Ba₄GeTeIBr (P2/m) by SCAN (remark: doubtful: it includes the strain energy of another functional's geometry) → E_f -1.66 eV atom⁻¹